Calculated properties

compound  symmetry  case  theory  remark  result
gas-phase reaction Ni(MeCp)2 + NH3 → Ni(MeCp)(NH2) + MeCpH  -  -  PBE0-D3(BJ)  not checked against measurements  reaction enthalpy at 298 K 118.6 kJ/mol; reaction entropy ΔSr (298 K, 1 bar) 48 J/(mol K)
bixbyite In2O3  Ia-3  N_O–N_O pair, charge +3, spin 1/2, about C1 symmetry, nucleus: In with 5 O at 2.09 to 2.20 Å and 1 N at 2.45 Å, 3.25 Å from the atom with the most spin  HSE  -  CQ(¹¹⁵In) 173 MHz; asymmetry parameter η 0.20; N↑ − N↓ in the atom's Voronoi cell 0.025 electrons; s-projected spin magnetization within the atom's PAW sphere 0.006 electrons; spin-up minus spin-down p occupation in the atom's PAW sphere 0.011 electrons; integrated d spin density inside the atomic PAW sphere 0.008 electrons